{"formula": "Na2LiBi", "sg": "P63/mmc", "xc": "r²SCAN+rVV10", "magnetic moment [μ_B/atom]": 0.00}
{"formula": "KLi4ScS4", "sg": "R3m", "xc": "r2SCAN", "density [g/cc]": 2.05, "formation energy ΔE_cp relative to the most competing phases [meV/atom]": 118, "E_coh per atom [eV per atom]": 3.90}